Computed values

Ba$_2$CaNbS$_6$ in C2/m, monoclinic was studied in DFT (PBEsol), where its Debye temperature from elastic wave velocities equals 229.0 K.
InMgNi$_2$ in P4/mmm, tetragonal was studied in PET-OMat-S (machine-learned potential), where its Debye temperature from elastic wave velocities equals 308.8 K.
AsCdGaS in R3m, rhombohedral was studied in DFT (PBEsol), where its Debye temperature from elastic wave velocities equals 278.9 K.
Within DFT (PBEsol), AlNbO$_4$ in I$\bar{4}$m2, tetragonal is found to have a Debye temperature from elastic wave velocities of 576.4 K.
GeNaP in R3m, rhombohedral was studied in DFT-LDA, where its Debye temperature from elastic wave velocities equals 351.3 K.
Within DFT (PBEsol), CaGe$_6$Pt$_2$Sr in Amm2, orthorhombic is found to have a Debye temperature from elastic wave velocities of 248.1 K.
InTaTi$_2$ in P4/mmm, tetragonal was studied in r2SCAN meta-GGA, where its Debye temperature from elastic wave velocities equals 319.6 K.
Within DFT (PBEsol), As$_2$SiSr in I$\bar{4}$2d, tetragonal is found to have a Debye temperature from elastic wave velocities of 243.5 K.
Within DFT (PBEsol), AgCs$_2$LiO$_4$Th in Cm, monoclinic is found to have a Debye temperature from elastic wave velocities of 228.3 K.
Within HSE06 hybrid DFT, MgZrNi2 in P4/mmm is found to have a Debye temperature from elastic wave velocities of 356.3 K.
Within AM05, FScSe in P6$_3$/mmc, hexagonal is found to have a Debye temperature from elastic wave velocities of 434.0 K.
HfO$_3$Zn in R3c, rhombohedral was studied in r2SCAN meta-GGA, where its Debye temperature from elastic wave velocities equals 463.4 K.
Within PET-OMat-S (machine-learned potential), CHfMoN$_2$Zr in Cmcm, orthorhombic is found to have a Debye temperature from elastic wave velocities of 554.0 K.
BaHf$_2$O$_6$Pb in Imm2, orthorhombic was studied in DFT (PBEsol), where its Debye temperature from elastic wave velocities equals 380.8 K and its harmonic mean of the directional hole effective masses equals 1.111 m0.
CdMg$_3$SSe$_2$Te in Cm, monoclinic was studied in DFT (PBEsol), where its Debye temperature from elastic wave velocities equals 217.5 K.
TiNbMoSi in P4mm was studied in DFT (PBEsol), where its Debye temperature from elastic wave velocities equals 464.7 K.
GaInSSe in Pmn2$_1$, orthorhombic was studied in r2SCAN meta-GGA (remark: doubtful: it relaxed to a cell whose proportions differ from the given one's by over 8%), where its Debye temperature from elastic wave velocities equals 218.3 K.
Within PET-OMAD-S (machine-learned potential), C$_5$Si$_4$Sn in Imm2, orthorhombic is found to have a Debye temperature from elastic wave velocities of 845.9 K.
Within DFT (PBEsol), Y2LiSn in P4/mmm is found to have a Debye temperature from elastic wave velocities of 289.0 K.
Within DFT (PBEsol), WMoPt2 in I4/mmm is found to have a Debye temperature from elastic wave velocities of 397.1 K.
Within DFT-LDA, AuI$_2$Na$_3$ in I4/mmm, tetragonal is found to have a Debye temperature from elastic wave velocities of 150.8 K.
AsNb$_2$P$_3$Ta$_2$ in Pmm2, orthorhombic was studied in DFT (PBEsol), where its Debye temperature from elastic wave velocities equals 462.9 K.
Within DFT (PBEsol), MgCd3SeTe3 in Cm is found to have a Debye temperature from elastic wave velocities of 165.3 K.
ClCsLi$_2$Te in I4mm, tetragonal was studied in DFT (PBEsol), where its Debye temperature from elastic wave velocities equals 149.3 K.
CuTiZr$_2$ in P4/mmm, tetragonal was studied in r2SCAN meta-GGA, where its Debye temperature from elastic wave velocities equals 338.3 K.
CsIrSe2 in R3m was studied in DFT (PBEsol), where its Debye temperature from elastic wave velocities equals 233.2 K.
Cd$_3$PbS$_6$Sn$_2$ in Pm, monoclinic was studied in DFT (PBEsol), where its Debye temperature from elastic wave velocities equals 229.2 K.
Within HSE06 hybrid DFT, ZnHg4S4Te in I-4 is found to have a Debye temperature from elastic wave velocities of 185.7 K.
Within DFT (PBEsol), Y4PAsBiSb in P2/m is found to have a Debye temperature from elastic wave velocities of 291.4 K.
Within MACE-MPA-0 (machine-learned potential), InAl7N5P3 in Pm is found to have a Debye temperature from elastic wave velocities of 549.3 K.
CaLa$_2$O$_6$Zr in R$\bar{3}$, rhombohedral was studied in r2SCAN meta-GGA, where its Debye temperature from elastic wave velocities equals 430.1 K.
PtSr$_2$Zn in P4/mmm, tetragonal was studied in PET-OMAD-S (machine-learned potential), where its Debye temperature from elastic wave velocities equals 202.9 K.